First-principles data

* cyclo[CH2CH2CH2CHCH] adsorbed on Al-terminated Ni2Al3(10-11): r2SCAN+rVV10//rev-vdW-DF2 (remark: the same calculation in rev-vdW-DF2 missed its lab check on binding energies) harmonic ΔG_ads at 200 °C, 10 Pa -0.39 eV, harmonic ΔG_ads at 300 °C, 10 Pa -0.12 eV, harmonic ΔG_ads at 400 °C, 10 Pa 0.16 eV
* Ir(acac)(CO)2/Ir(100), acac: acetylacetonate: rev-vdW-DF2 (remark: this method missed its lab check on binding energies) harmonic ΔG_ads at 200 °C, 10 Pa -2.01 eV, harmonic ΔG_ads at 300 °C, 10 Pa -1.70 eV, harmonic ΔG_ads at 400 °C, 10 Pa -1.40 eV
* AlI3 adsorbed on Al/Cu-terminated θ-CuAl2(101): optB88-vdW//rev-vdW-DF2 (remark: the same calculation in rev-vdW-DF2 missed its lab check on binding energies) harmonic ΔG_ads at 200 °C, 10 Pa -0.66 eV, harmonic ΔG_ads at 300 °C, 10 Pa -0.40 eV, harmonic ΔG_ads at 400 °C, 10 Pa -0.14 eV
* SiF2I2 adsorbed on the Si/Ti termination of Ti5Si3(0001): optB88-vdW//rev-vdW-DF2 (remark: the same calculation in rev-vdW-DF2 missed its lab check on binding energies; the program warned about an electronic state; an adsorbate has partly split) harmonic ΔG_ads at 200 °C, 10 Pa -1.37 eV, harmonic ΔG_ads at 300 °C, 10 Pa -1.10 eV, harmonic ΔG_ads at 400 °C, 10 Pa -0.83 eV
* CF2O on Rh(100): rev-vdW-DF2 (remark: this method missed its lab check on binding energies; some starts fell apart, so it may be short-lived) harmonic ΔG_ads at 200 °C, 10 Pa 0.52 eV, harmonic ΔG_ads at 300 °C, 10 Pa 0.78 eV, harmonic ΔG_ads at 400 °C, 10 Pa 1.04 eV
* AlCpCl2 adsorbed on Al-terminated D023-ZrAl3(110): RPBE//rev-vdW-DF2 (remark: the same calculation in rev-vdW-DF2 missed its lab check on binding energies) harmonic ΔG_ads at 200 °C, 10 Pa 0.28 eV, harmonic ΔG_ads at 300 °C, 10 Pa 0.55 eV, harmonic ΔG_ads at 400 °C, 10 Pa 0.82 eV
* Al(C2H5)2Cp adsorbed on Al/Cu-terminated η2-CuAl(001) (axes b < c < a): optB88-vdW//rev-vdW-DF2 (remark: the same calculation in rev-vdW-DF2 missed its lab check on binding energies; an adsorbate's ring lies on the surface, and has nearly left its metal) harmonic ΔG_ads at 200 °C, 10 Pa -0.21 eV, harmonic ΔG_ads at 300 °C, 10 Pa 0.12 eV, harmonic ΔG_ads at 400 °C, 10 Pa 0.45 eV
* AlCl2I(ads) on NiAl(100) with Al termination: r2SCAN+rVV10//rev-vdW-DF2 (remark: the same calculation in rev-vdW-DF2 missed its lab check on binding energies; some starts fell apart, so it may be short-lived) harmonic ΔG_ads at 200 °C, 10 Pa -1.74 eV, harmonic ΔG_ads at 300 °C, 10 Pa -1.48 eV, harmonic ΔG_ads at 400 °C, 10 Pa -1.22 eV